Cd3Al3SbAs2Se3 (Cm) / r2SCAN-L / conduction-band effective mass 0.11 mₑ
ScHf5 (P-62m) / DFT-PBEsol / phonon-limited basal-plane resistivity at 300 K 34.89 micro-ohm cm / phonon-limited resistivity along the c axis at 300 K 44.47 micro-ohm cm / electron-phonon coupling parameter 0.373 / mean free path of electrons at 300 K 5.543 nm
CrCuSi2Te6 (R3) / r2SCAN+D3(BJ) / mean density of states in a window of roughly ±0.4 eV centred on E_F 0.453 states/eV per atom / near-E_F spin polarization -0.06 % / maximum zone-centre vibrational frequency of the computational cell 477.4 cm^-1 / maximum local spin moment 3.218 μB / mixing energy relative to CrSiTe3 and CuSiTe3 in the R-3 structure 18.51 meV/atom
TaNbNi (Ima2) / DFT-HSE06 / mean density of states in a window of roughly ±0.4 eV centred on E_F 0.726 states/eV per atom / Hill shear modulus 78.80 GPa / Young's modulus (Voigt–Reuss–Hill average) 211.3 GPa / maximum zone-centre vibrational frequency of the computational cell 345.2 cm^-1 / mixing energy relative to Ta2Ni and Nb2Ni in the I4/mcm structure 0.088 meV/atom / Poisson's ratio from the Hill-averaged bulk and shear moduli 0.341